ωB97M-V without VV10//ωB97X-D3(BJ) gives gaseous Mo(iPrCp)2H (name: hydridobis(isopropylcyclopentadienyl)molybdenum) (remark: not checked against measurements) a mean static electronic polarisability of 31.4 Å3.